{"formula": "Hf2ZnN", "sg": "R-3m", "case": "(11-20) surface, 4.8 Å film", "xc": "PBEsol", "electronic density of states near the Fermi level (within about 0.2 eV) [states/eV per atom]": 0.537}
{"formula": "CaTi2O4-type MgAl2O4", "case": "tellurium on the aluminum site, 1 in every 12 substituted", "xc": "HSE06", "unit-cell edge length a [angstrom]": 2.834, "b lattice parameter [angstrom]": 9.264, "c-axis length [angstrom]": 9.581, "average distance from the impurity site to the 6 nearest atoms [angstrom]": 2.264, "per-atom volume change ΔV/V0 [%]": 5.836}
{"formula": "Ni6In2N", "sg": "No. 123", "case": "neutral nickel vacancy defect (12-fold site), 36-atom simulation cell", "xc": "r²SCAN", "electronic density of states near the Fermi level (within about 0.4 eV) [states/eV per atom]": 0.692}
{"formula": "Ca2Pt4Ga3Al", "sg": "P-4m2", "case": "neutral Pt vacancy (site 2 of 3), 30-atom cell, from the pure elements", "xc": "r2SCAN+SOC", "remark": "doubtful: it includes the strain energy of another functional's geometry", "energy of formation [eV]": 2.03}
{"formula": "Ta8VCrC8", "sg": "P4/m", "xc": "PET-OMat-S (machine-learned potential)", "Voigt–Reuss–Hill shear modulus [GPa]": 142.2, "Young's modulus (Voigt–Reuss–Hill average) [GPa]": 358.0, "maximum phonon frequency at Γ (simulation cell) [cm⁻¹]": 755.0, "energy relative to the composition-weighted average of Ta4CrC4 and Ta4VC4 in their I4/m forms [meV atom⁻¹]": -0.053, "polycrystalline Poisson's ratio ν (Hill average)": 0.259, "vL (polycrystal) [km/s]": 5.839}
{"formula": "ordered Hf0.5Zr0.5S1.5Te0.5", "sg": "No. 6", "case": "2D sheet, 2L", "xc": "rev-vdW-DF2", "calculated electronic band gap [eV]": 0.00}
{"formula": "SnSeTe", "sg": "No. 12", "case": "(1 0 0)-oriented surface, t_film = 17.5 Å", "xc": "rMGGAC", "electronic density of states near the Fermi level (within about 0.2 eV) [states/eV per atom]": 0.207}
{"formula": "MgMnZn6", "sg": "No. 38", "case": "(0 1 0)-oriented surface, t_film = 8.3 Å", "xc": "HSE06", "electronic density of states near the Fermi level (within about 0.2 eV) [states/eV per atom]": 0.281, "spin polarisation near the Fermi level [%]": -11.68, "largest atomic spin magnetic moment [μ_B]": 4.019}
{"formula": "RbScGeCl6", "sg": "No. 149", "xc": "HSE06", "calculated largest energy gap near the Fermi level [eV]": 4.402, "calculated energy separation between the highest filled and lowest empty states [eV]": 4.402}
{"formula": "Sr2Ag2ZrS5", "sg": "C2/m", "xc": "HISS", "calculated electronic band gap [eV]": 1.57}
{"formula": "SiS2", "case": "thin (010)-oriented layer, thickness ≈ 12 Å, O substituted for the outermost S", "xc": "PBEsol", "average nearest-neighbor distance [angstrom]": 1.994, "thickness excluding van der Waals radii [angstrom]": 9.301, "nearest-neighbor distance between a substituted site and the rest of the film [angstrom]": 1.530}
{"formula": "BNbO4", "sg": "No. 216", "case": "(1 1 0)-oriented surface, t_film = 8.1 Å", "xc": "r²SCAN", "EA [eV]": 5.15}
{"formula": "Mo3Al8", "sg": "No. 12", "case": "silver on the aluminum site (site 4 of 4), 1 in every 24 substituted", "xc": "r²SCAN", "substitutional energy [eV]": 2.15}
{"formula": "PdAuAg4", "sg": "No. 12", "case": "(1 0 0)-oriented surface, t_film = 12.8 Å", "xc": "PBEsol", "remark": "doubtful", "WF [eV]": 4.39}
{"formula": "UNi4Pt", "sg": "No. 160", "xc": "MACE-MPA-0 (machine-learned potential)", "transverse acoustic velocity vT in polycrystalline form [km/s]": 2.290, "ΘD (elastic) [K]": 315.1}
{"formula": "PtAg2Cu3", "sg": "Cm", "case": "Pd substituting for Pt, 1 in 9", "xc": "r²SCAN", "substitutional energy [eV]": 0.13}
{"formula": "Y4MnGe8", "sg": "No. 25", "xc": "r²SCAN", "electronic density of states near the Fermi level (within about 0.4 eV) [states/eV per atom]": 0.393, "spin polarisation near the Fermi level [%]": -18.60, "largest atomic spin magnetic moment [μ_B]": 3.445}
{"formula": "Sr4Mg3", "sg": "I4/mmm", "case": "(110) surface, 8.6 Å film", "xc": "HSE06", "WF [eV]": 2.70}
{"formula": "ordered BaMg0.5Zn1.5Ga2", "sg": "No. 115", "case": "neutral gallium vacancy defect (site 1 of 3), 30-atom simulation cell", "xc": "r²SCAN", "electronic density of states near the Fermi level (within about 0.4 eV) [states/eV per atom]": 0.483}
{"formula": "P2S5", "sg": "No. 15", "case": "chlorine on the sulfur site (site 2 of 3), 1 in every 40 substituted", "xc": "r2SCAN+rVV10", "net spin magnetisation per cell [μ_B]": 1, "largest atomic spin magnetic moment [μ_B]": 0.177}
{"formula": "LaPt4Zn6", "sg": "P-6m2", "case": "Ag substituting for Zn (11-fold site), 1 in 18", "xc": "r²SCAN", "substitutional energy [eV]": 0.95}
{"formula": "zinc blende ZnPo", "case": "(1 1 0)-oriented surface, t_film = 15.5 Å", "xc": "PET-MAD-S 1.6 (machine-learned potential)", "surface energy γ [J/m2]": 0.32}
{"formula": "CsNaTiO3", "sg": "No. 63", "xc": "RS-DDH", "calculated largest energy gap near the Fermi level [eV]": 6.384, "calculated energy separation between the highest filled and lowest empty states [eV]": 6.384}
{"formula": "Sc4In2O", "sg": "No. 139", "xc": "vdW-DF", "remark": "doubtful: it includes the strain energy of another functional's geometry", "formation energy [eV atom⁻¹]": -1.13}
{"formula": "PdAuSb2", "case": "thin (10-10)-oriented layer, thickness t ≈ 15 Å", "xc": "optB86b-vdW", "calculated electronic band gap [eV]": 0.00}
{"formula": "LaSe2", "sg": "No. 71", "case": "(1 0 0)-oriented surface, t_film = 8.6 Å", "xc": "PBEsol", "EA [eV]": 4.24}
{"formula": "GaSbSe2Te", "sg": "No. 156", "xc": "r2SCAN+D3(BJ)", "electronic density of states near the Fermi level (within about 0.4 eV) [states/eV per atom]": 0.141}
{"formula": "VPt", "sg": "P4/mmm", "case": "(101) surface, 11.0 Å film", "xc": "LDA", "remark": "doubtful: it includes the strain energy of another functional's geometry", "surface energy γ [J/m2]": 2.81}
{"formula": "V5Pd", "sg": "C2/m", "case": "(100) surface, 13.3 Å film", "xc": "WC", "remark": "doubtful: it includes the strain energy of another functional's geometry", "surface energy γ [J/m2]": 3.33}
{"formula": "Hf2Cu2Ga", "sg": "No. 127", "case": "(1 0 1)-oriented surface, t_film = 13.2 Å", "xc": "r²SCAN", "surface energy γ [J/m2]": 2.14}
{"formula": "NbW3Rh4Ni8", "sg": "No. 139", "xc": "r²SCAN", "atomic volume [A^3/atom]": 12.6}
{"formula": "Na2HgSnSe4", "sg": "I-4", "xc": "HSE06", "atomic volume [A^3/atom]": 31.2}